First-principles data

1. cubic quadruple perovskite NdMn7O12: DFT (r2SCAN) ρ 5.82 g cm⁻³, E_compound − E_competing phases 14 meV per atom, DOS at the Fermi level 0.16 per eV per atom
2. monoclinic MnRuAs4 [P2/m]: DFT (r2SCAN) ρ 7.33 g cm⁻³, E_compound − E_competing phases 44 meV per atom, E_coh 3.83 eV per atom, DOS at the Fermi level 0.42 per eV per atom
3. rhombohedral Sn3Te4 [R-3m]: optB86b-vdW ρ 6.43 g cm⁻³, E_compound − E_competing phases 23 meV per atom, DOS at the Fermi level 0.55 per eV per atom
4. La2TiN3 [Immm]: DFT (r2SCAN) ρ 6.43 g cm⁻³, E_compound − E_competing phases 115 meV per atom, E_coh 6.04 eV per atom
5. GdNi2B2 [C2/c]: DFT (r2SCAN) ρ 8.06 g cm⁻³, E_compound − E_competing phases -30 meV per atom, E_coh 5.69 eV per atom, DOS at the Fermi level 0.43 per eV per atom
6. Zr3As2 [Pnma]: DFT (r2SCAN) ρ 6.96 g cm⁻³, E_compound − E_competing phases -20 meV per atom, E_coh 5.76 eV per atom, DOS at the Fermi level 0.52 per eV per atom
7. Ag6Ga5 [Cm]: DFT (r2SCAN) ρ 8.75 g cm⁻³, E_compound − E_competing phases 56 meV per atom, E_coh 2.81 eV per atom, DOS at the Fermi level 0.34 per eV per atom
8. monoclinic Ta3Al2Si4 [C2]: DFT (r2SCAN) ρ 8.70 g cm⁻³, E_compound − E_competing phases 42 meV per atom, E_coh 5.93 eV per atom, DOS at the Fermi level 0.16 per eV per atom
9. RbIn4 [I4/mmm]: DFT (r2SCAN) ρ 5.84 g cm⁻³, E_compound − E_competing phases -30 meV per atom, E_coh 2.31 eV per atom, DOS at the Fermi level 0.28 per eV per atom
10. tetragonal V2Ru3In [P4/mmm]: DFT (r2SCAN) ρ 9.95 g cm⁻³, E_compound − E_competing phases -11 meV per atom, E_coh 5.41 eV per atom, DOS at the Fermi level 0.76 per eV per atom
11. orthorhombic ScWO4 [Cmmm]: r2SCAN+U ρ 6.93 g cm⁻³, E_compound − E_competing phases -14 meV per atom
12. γ-ZrNiH3: DFT (r2SCAN) ρ 6.45 g cm⁻³, E_compound − E_competing phases -99 meV per atom, E_coh 3.95 eV per atom, DOS at the Fermi level 0.25 per eV per atom
13. orthorhombic Li2SiO3 [Cmc21]: DFT (r2SCAN) ρ 2.55 g cm⁻³, E_compound − E_competing phases -42 meV per atom, E_coh 5.46 eV per atom; vs experiment: density = 2.48 g/cm³
14. monoclinic Ga2O3 [Cc]: DFT (r2SCAN) ρ 4.49 g cm⁻³, E_compound − E_competing phases 164 meV per atom, E_coh 4.76 eV per atom; vs experiment: Ga2O3 (C2/m): cohesive energy = 4.94 eV per atom (heats of formation); Ga2O3 (α, R-3c): density = 6.4 g/cm³
15. TaWO5 [C2/c]: DFT (r2SCAN) ρ 8.71 g cm⁻³, E_compound − E_competing phases 91 meV per atom, E_coh 6.86 eV per atom
16. YTiSbO6 [P312]: DFT (r2SCAN) ρ 5.23 g cm⁻³, E_compound − E_competing phases 20 meV per atom, E_coh 6.00 eV per atom
17. monoclinic Hf2Ta2C3 [C2/m]: DFT (r2SCAN) ρ 13.48 g cm⁻³, E_compound − E_competing phases 39 meV per atom, E_coh 8.24 eV per atom, DOS at the Fermi level 0.28 per eV per atom
18. Mg2Fe3Ga [P63/mmc]: DFT (r2SCAN) ρ 5.23 g cm⁻³, E_compound − E_competing phases 103 meV per atom, E_coh 3.36 eV per atom, DOS at the Fermi level 0.59 per eV per atom
19. orthorhombic Rb2Cu2Cl5 [Ima2]: hybrid DFT (HSE06) ρ 3.13 g cm⁻³, E_compound − E_competing phases 26 meV per atom
20. orthorhombic NaDyTi2O6 [Imm2]: r2SCAN+U ρ 5.67 g cm⁻³, E_compound − E_competing phases 53 meV per atom
21. tetragonal CaRh4Si3 [P4/mmm]: DFT (r2SCAN) ρ 7.07 g cm⁻³, E_coh 5.68 eV per atom, DOS at the Fermi level 0.336 per eV per atom
22. tetragonal Fe3B2 [P4/mbm]: DFT (r2SCAN) ρ 7.12 g cm⁻³, E_compound − E_competing phases -4 meV per atom, E_coh 5.52 eV per atom, DOS at the Fermi level 0.43 per eV per atom
23. monoclinic ordered ZrSe1.5S1.5 [Pm]: r2SCAN+rVV10 ρ 4.78 g cm⁻³, E_compound − E_competing phases 4 meV per atom, E_coh 5.02 eV per atom
24. cubic Ta3Sn [Pm-3n]: DFT (r2SCAN) ρ 14.82 g cm⁻³, E_compound − E_competing phases 0 meV per atom, E_coh 6.87 eV per atom, DOS at the Fermi level 1.21 per eV per atom